When Ta<sub>2</sub>NbWC<sub>2</sub> (P3m1) is calculated with HISS, the calculated E<sub>g</sub> is 0.00 eV.